Simulation summary

decomposition of adsorbed RuO(CH2CHCHCH2) to adsorbed RuO and adsorbed CH2CHCHCH2 on the Ru(0001) surface by rev-vdW-DF2 (remark: this method puts whole depositions too far uphill) => ΔE of reaction with adsorbates at infinite separation 0.10 eV